DFT results

We ran hybrid DFT (HSE06) on the complex formed by a N self-interstitial and a B substitutional on Ga in hexagonal GaN (charge 0, spin 1/2, about Cs symmetry, nucleus: Ga with 5 N at 1.98 to 2.17 Å, 2.17 Å from the atom with the most spin) and found that its ⁶⁹Ga quadrupole coupling constant is 8.32 MHz, its ηQ is 0.35, its integrated spin magnetization in the atom's Voronoi volume is -0.002 electrons, its atomic s spin population ρs (PAW sphere) is -0.001 electrons and its spin-up minus spin-down p occupation in the atom's PAW sphere is -0.003 electrons.